Simulation summary

monoclinic Na2N2C2SO (Pm) by rVV10 => effective mass of electrons 0.76 m_0
tetragonal Ru4Al3Ge (P4/mmm), lattice parameters set to Fe4Al3Ge values by r2SCAN meta-GGA => min. optical phonon freq. at Γ (imag. as negative) 118.6 cm-1
triclinic LiCuAl2SeTe3 (P1) by DFT (PBEsol) => harmonic average of the effective mass of holes over crystal directions 0.375 m_0, arithmetic mean of the Voigt and Reuss shear moduli 19.48 GPa, polycrystalline Young's modulus (Hill) 51.09 GPa, maximum zone-centre phonon frequency ω_max of the modelled cell 374.9 cm-1, mixing energy relative to Cu2Al2SeTe3 and Li2Al2SeTe3 in the C2 structure 7.740 meV per atom, Poisson's ratio (Voigt–Reuss–Hill average) 0.311
tetragonal RhAl (rhodium aluminide) (P4/mmm), lattice parameters set to AgAl values by r2SCAN meta-GGA => average DOS within approximately ±0.2 eV of the Fermi level 0.590 states/eV per atom, ⟨vF⟩ 5.770 10⁵ m/s, isotropically averaged Drude plasma energy 6.526 eV, bare in-plane plasma frequency ωp,ab 5.652 eV, Drude ħω_p (c-axis component) 7.991 eV, ρ0λ averaged over transport directions 8.609 10⁻¹⁶ Ω m²
orthorhombic ScGaAl2N4 (Cmmm), (100)-plane biaxial strain: -1% by PET-OMat-S (machine-learned potential) => strain energy 3.249 meV per atom, average in-plane stress (σxx + σyy)/2 (tensile > 0) -5.384 GPa
triclinic CsYIn2I4Br2 (P1), +2% axial strain along [001] at fixed cross-section by r2SCAN meta-GGA => strain energy 0.789 meV per atom, uniaxial stress (tension positive) 0.249 GPa
rhombohedral SrCaNBr (R3m) by DFT (PBEsol) (remark: doubtful) => harmonic average of the effective mass of holes over crystal directions 2.317 m_0
Cu2CdGeS2Te2 (C2) by r2SCAN+D3(BJ) => theoretical E_gap 0.45 eV
WRu3Ge4 (R3) by HSE06 hybrid DFT => atomic volume 14.4 Å³/atom
tetragonal WMoPt2 (I4/mmm) by DFT (PBEsol) (remark: without LO-TO splitting) => highest optical phonon frequency at Γ 224 cm-1
rhombohedral LuScIn2N4 (R-3m) by DFT (PBEsol) => enthalpy of formation -0.91 eV/atom
K2TaRuO6 (Fm-3m) by DFT-LDA => magnetization M 0.00 μ_B/atom
K2TlAsCl6 (R3), +1.6% biaxial strain in the (11-20) plane by r2SCAN meta-GGA (remark: without LO-TO splitting) => highest optical phonon frequency at Γ 255 cm-1
tetragonal Sc8Zr2ZnIn (I4/mmm) by r2SCAN+SOC => average DOS within approximately ±0.4 eV of the Fermi level 1.238 states/eV per atom
monoclinic CH4 (methane) (C2/c), under 4 GPa by HSE06+D3 => min. optical phonon freq. at Γ (imag. as negative) 113.2 cm-1
CsRb2KS2 (P-4m2), +1.2% uniaxial strain along [100] by DSH => theoretical E_gap 4.35 eV
hexagonal W2N (ditungsten nitride) (P63/mmc), (0001)-plane biaxial strain: +0.8% by DFT (PBEsol) => average DOS within approximately ±0.2 eV of the Fermi level 0.656 states/eV per atom, strain energy 3.545 meV per atom, average in-plane stress (σxx + σyy)/2 (tensile > 0) 5.791 GPa
V2Ru3Zn (P4/mmm) by HSE12 => min. optical phonon freq. at Γ (imag. as negative) 122.2 cm-1
trigonal TaVCN (P-3m1) by DFT (PBEsol) => average DOS within approximately ±0.2 eV of the Fermi level 0.634 states/eV per atom, arithmetic mean of the Voigt and Reuss shear moduli 207.9 GPa, polycrystalline Young's modulus (Hill) 511.4 GPa, C11 537.1 GPa, C12 132.5 GPa, C13 215.7 GPa
HfSnTe4 (I-4) by PET-OMAD-S (machine-learned potential) => C44 12.62 GPa, Poisson's ratio (Voigt–Reuss–Hill average) 0.241, polycrystalline longitudinal elastic wave velocity vl 1.820 km/s, polycrystalline shear wave velocity 1.063 km/s, Debye temperature from elastic wave velocities 106.6 K
orthorhombic Sc2TiRu3Si3 (Amm2) by LAK => enthalpy of formation -0.94 eV/atom
orthorhombic TaIrCu (Cmcm) by r2SCAN+D3(BJ)-ATM => theoretical E_gap 0.00 eV
orthorhombic HfPdAuIn (Imm2) by HSE06 hybrid DFT => average DOS within approximately ±0.4 eV of the Fermi level 0.332 states/eV per atom
cubic NbRuRhGa (F-43m) by PET-OMat-S (machine-learned potential) (remark: without LO-TO splitting) => highest optical phonon frequency at Γ 177 cm-1
tetragonal MgBeSi2P4 (I-4) by r2SCAN meta-GGA => min. optical phonon freq. at Γ (imag. as negative) 150.6 cm-1, one-third of the trace of the high-frequency dielectric tensor 8.331, mean long-wavelength refractive index 2.886
orthorhombic Hg3Se2Te (Imm2) by DFT (PBEsol) => arithmetic mean of the Voigt and Reuss shear moduli 14.06 GPa, polycrystalline Young's modulus (Hill) 38.43 GPa, Poisson's ratio (Voigt–Reuss–Hill average) 0.366, polycrystalline longitudinal elastic wave velocity vl 2.884 km/s, polycrystalline shear wave velocity 1.325 km/s, Debye temperature from elastic wave velocities 142.0 K
trigonal PbSiCSn (P3m1) by HISS (remark: without LO-TO splitting) => highest optical phonon frequency at Γ 842 cm-1
W2CoPt (Pmm2) by r2SCAN meta-GGA => average DOS within approximately ±0.2 eV of the Fermi level 0.524 states/eV per atom, ⟨vF⟩ 4.906 10⁵ m/s, isotropically averaged Drude plasma energy 5.149 eV, ρ0λ averaged over transport directions 9.999 10⁻¹⁶ Ω m²
NaAuC2 (C2/m) by mBJ => theoretical E_gap 1.80 eV
monoclinic CsHS3 (P21) by WC => atomic volume 26.7 Å³/atom
monoclinic Cu2CdGeS3Se (Cm) by optPBE-vdW => atomic volume 21.6 Å³/atom
orthorhombic Cd2HgS2Te (Imm2), (010)-plane biaxial strain: -1.5% by r2SCAN meta-GGA => min. optical phonon freq. at Γ (imag. as negative) 27.00 cm-1